amorphous InGaZnO4 surface at a coverage of 6.9 OH per nm², surface Ga atom (bonded to 5 O; 4.4 Å below the adsorbate-free surface's top heavy atom) beside intact adsorbed Si2Cl6, coverage 0.86 per nm² / PBEsol ΔSCF on r²SCAN+rVV10 geometries (remark: its lab check passed, but had no case like this; one small patch, and a learned potential made the glass; the surface is metastable, as it has a lower form; at best metastable, as a reacted form is lower; a bond of the surface opens) / Ga 2p3/2 core-level shift with respect to the substrate line -0.05 eV